Simulation summary

crystal & system & theory & e²qQ/h for ²⁵Mg [MHz] & quadrupolar asymmetry parameter ηQ & site spin magnetisation (Voronoi-cell integration) [electrons] & s-orbital spin population in the atom's PAW sphere [electrons] \\
\hline
rock-salt magnesium oxide & vanadium substitutional on magnesium, charge +2, spin 1/2, about D4h symmetry, nucleus: Mg with 6 O at 2.06 to 2.13 Å, 3.01 Å from the atom with the most spin, mean of 4 alike & DFT-HSE06 & -1.59 & 0.43 & 0.002 & 0.001 \\